Computed values

amorphous Si3N4 with 4.3 NH2 and 4.3 NH per nm², reaction N-H* + Ru(EtCp)2 → N-Ru(EtCp)* + EtCpH (Ru(EtCp)2 = bis(ethylcyclopentadienyl)ruthenium) at a full inhibitor layer of dichlorodimethylsilane (bound by SiMe2Cl2 + H* → SiC2H6Cl* + HCl; 2.6 per nm²), less one molecule per cell,, 1.16 nm² cell | rev-vdW-DF2//r2SCAN+rVV10 (remark: not checked against measurements; its edge-sharing tetrahedra may be unusually reactive; one patch of a glass that a learned potential made; the slab has a lower form) | ΔE‡ relative to the separated reactants 1.90 eV | activation barrier from the adsorbed state 2.72 eV | inhibitor-induced shift in transition-state energy (inhibited minus uninhibited surface, each at its best site) 0.27 eV | ΔE_rxn (separated reactants → adsorbed products) 0.90 eV | energy of the separated products relative to the separated reactants 1.95 eV
hydrogenated amorphous SiCN with 21 atomic percent hydrogen (simulated as Si₄₆N₃₂C₂₆H₂₈), reaction Si-H + H2O → Si-OH + H2 of one molecule with one Si-H bond, at one 1.49 Å bond picked for a low transition state and for a low product, with the attacked Si bonded to 1 H and 3 N, and the leaving H to 1 Si | rev-vdW-DF2 on r2SCAN+rVV10 geometries (remark: barely checked against measurements; the glass is a bond-switching model; this glass's gap and easiest reactions may be those of defects; probably about 0.2 eV too low, to judge by coupled cluster on molecules) | E(TS) − E(free molecule) − E(empty glass) 0.80 eV | activation energy relative to the molecule's lowest-energy state next to the bond 1.45 eV
non-crystalline Al₂O₃ with an areal fluorine density of 7.2 atoms nm⁻², reaction aniline → NHPh* + H* (by N-H scission), in-plane cell area 1.11 nm² | ωB97M-V//r2SCAN+rVV10 (remark: r2SCAN+rVV10 missed its lab check on barriers; one patch of a glass that a learned potential made; the slab has a lower form) | ΔE‡ relative to the separated reactants -0.19 eV
amorphous SiO₂ with 4.1 OH/nm², reaction O-H* + MoCp2H2 → O-MoH(C5H5)2* + H2 (MoCp2H2 = bis(cyclopentadienyl)dihydridomolybdenum) at a full inhibitor layer of (dimethylamino)trimethylsilane (bound by SiMe3(NMe2) + H* → SiC3H9* + C2H7N; 2.8 per nm²), in-plane cell area 1.45 nm² | ωB97M-V//r2SCAN+rVV10 (remark: not checked against measurements; from a constrained structure, not a true saddle; one patch of a glass that a learned potential made; the slab has a lower form) | ΔE‡ relative to the separated reactants 3.00 eV | activation barrier from the adsorbed state 3.71 eV | inhibitor-induced shift in transition-state energy (inhibited minus uninhibited surface, each at its best site) 2.79 eV